DFT results

RPBE//rev-vdW-DF2 gives the reaction cyclo[CCH(O)CH2CHCHCH]* + O* → cyclo[CCH(O)CHCHCHCH]* + OH* on Ru(10-11) (remark: a much lower path may exist) an activation barrier from reactants adsorbed at infinite separation of 1.66 eV.
rev-vdW-DF2 gives the reaction HCOOH* + I* → HCOO* + HI* on Mo(111) (remark: this method missed its lab check) an activation barrier from reactants adsorbed at infinite separation of 1.44 eV.